First-principles data

With r²SCAN, we obtain for cubic Gd<sub>3</sub>ZrO (Pm-3m, cubic) a shear modulus of 38 GPa and a Young's modulus of 95 GPa.
Calculations on La3RhSb (Pnma) with r2SCAN+rVV10 yield a shear modulus of 25 GPa and a Young's modulus of 64 GPa.